Calculated properties

Calculations on PbNp2O8 [C2/m, no. 12] with r2SCAN shifted to the HSE06 gap yield a refractive index n at 23° from [100] (λ = 589 nm) of 2.39, a refractive index n for 589 nm light polarised at 35° to the c axis of 2.55 and a RI at 589 nm (along b) of 3.20.
Calculations on Li2HgGeSe4 [I-42m, no. 121] with r2SCAN+rVV10 shifted to the HSE06 gap yield a RI at 589 nm (polarization ⊥ c) of 2.95 and a refractive index at 589 nm for light polarized along c of 2.83.
Calculations on delafossite copper indium oxide with r2SCAN shifted to the HSE06 gap yield a RI at 589 nm (polarization ⊥ c) of 2.21 and a refractive index at 589 nm for light polarized along c of 2.01.
Calculations on CsTlFeBr4 [P21/m, no. 11] with r2SCAN+U+rVV10 shifted to the HSE06 gap yield a RI at 589 nm (along b) of 1.92, a refractive index n at 39° from [100] (λ = 589 nm) of 1.94 and a refractive index n for 589 nm light polarised at 17° to the c axis of 1.97.
Calculations on BaAg2SiSe2S2 [Fmm2, no. 42] with r2SCAN+rVV10 shifted to the HSE06 gap yield a refractive index along the a axis at 589 nm of 2.68, a RI at 589 nm (along b) of 2.70 and a refractive index at 589 nm for light polarized along c of 2.49.
With r2SCAN+rVV10 shifted to the HSE06 gap, we obtain for Sr2PbBiP [P21/m, no. 11] a RI at 589 nm (along b) of 2.31, a refractive index at 589 nm for light polarized along c of 3.86 and a refractive index along a* (λ = 589 nm) of 4.39.
With r2SCAN+U shifted to the HSE06 gap, we obtain for SrNi2(PO4)2·2H2O [C2/m] a RI at 589 nm (along b) of 1.69, a refractive index n at 18° from [100] (λ = 589 nm) of 1.70 and a refractive index n for 589 nm light polarised at 43° to the c axis of 1.73.
With r2SCAN+U shifted to the HSE06 gap, we obtain for Ca3Fe2W2O12 [Pm, no. 6] a refractive index n at 43° from [100] (λ = 589 nm) of 2.31, a RI at 589 nm (along b) of 2.32 and a refractive index n for 589 nm light polarised at 43° to the c axis of 2.32.